[rev-vdW-DF2] Hf₂TiS₃Se₃ [Cm] (remark: doubtful: the gap is so narrow that the bands may be crossed or inverted): computed band gap = 0.1 eV
[PBEsol] Pb₂BiTaO₆ [Amm2], biaxial ε_∥ = +3%, (100) plane: energy relative to the unstrained cell = 6.894 meV/atom, mean in-plane stress, positive in tension = 2.318 GPa
[non-SCC DFTB (tight binding)] C₂Si [P3m1], biaxial ε_∥ = -3.6%, (0001) plane (remark: without LO-TO splitting): highest zone-center phonon frequency = 1182 cm-1
[PET-OMat-S (machine-learned potential)] Zn₆SSe₂Te₃ [P3m1] (remark: without LO-TO splitting): highest zone-center phonon frequency = 293 cm-1
[PBEsol] cubic BAs [F-43m], +1.12% shear strain between [110] and [001]: mean distance to the nearest neighbour = 2.062 Å, shortest distance from B to its first shell of neighbours = 2.062 Å, longest distance from B to its first shell of neighbours = 2.076 Å
[PBE] chalcopyrite MgSiAs2 [I-42d]: mean electron effective mass = 0.36 m_e
[PBEsol] CsKAgInCl₆ [P4₂/mmc]: density = 3.671 g/cm³, mean distance to the nearest neighbour = 2.756 Å, lattice constant a = 7.302 Å, lattice constant c = 10.30 Å
[LDA] AlBN₂ [P6̄m2]: formation energy = -0.7 eV/atom